Calculated properties

When a Ga atom (neighbours O at 1.88, 1.90, 1.93 and 1.99 Å; H at 1.67 Å; nearest metal Zn at 2.93 Å; 1.67 Å from the defect) at interstitial H (charge -1; as H on metal; nearest metals Ga at 1.7 Å, Ga at 2.0 Å, Zn at 2.9 Å, Ga at 2.9 Å and Ga at 3.4 Å) in a-InGaZnO4 (low density, 5.53 g/cc) is calculated with r2SCAN (remark: such values missed their lab check; a learned potential made the glass; usually not the lowest form at this charge; includes a lasting rearrangement of the glass; the sign means little, as η is near 1), the ⁷¹Ga quadrupolar coupling constant C_Q is 12.6 MHz and the EFG asymmetry parameter η is 0.90.